high-temperature tetragonal niobyl phosphate, -2% biaxial strain in the (001) plane
functional: HSE06@PBE
calculated electronic band gap: 5.48 eV